{"formula": "wurtzite gallium nitride", "case": "complex of iron at the gallium position and lithium at the gallium position (FeGa–LiGa), charge +1, spin 3, about Cs symmetry, nucleus: Ga with 4 N at 1.93 to 1.95 Å, 4.54 Å from the atom with the most spin, mean of 2 alike", "xc": "DD-PBE0 on HSE06 geometries", "remark": "may be spin-contaminated; the isotropic part lacks core polarization", "gallium-69 contact hyperfine constant [MHz]": -16.6, "dipolar hyperfine coupling T(⁶⁹Ga) (A∥ = A_iso + 2T) [MHz]": 0.34}